DFT results

Crystal	Case	Functional	Remark	Gibbs energy of the seventh transition state relative to the separated reactants (H transfer, 25 °C) [kJ/mol]	Gibbs energy of the seventh intermediate relative to the separated reactants (adduct, 25 °C) [kJ/mol]	Gibbs energy of the eighth transition state relative to the separated reactants (Si-N breaks, 25 °C) [kJ/mol]	Gibbs energy of the product complex relative to the separated reactants (25 °C) [kJ/mol]
aqueous ring-opening hydrolysis of Si(NH2)2NH(SiH2NH)3 (a cluster representing silicon nitride) via H3PO4-assisted Si–N cleavage at Si(NH2)2-NH	1 M etchant, 3 more waters treated explicitly, associative channel	PBE0-D3(BJ)/SMD//B3LYP-D4	this method missed its lab check	-27.1	-28.5	-10.5	-85.1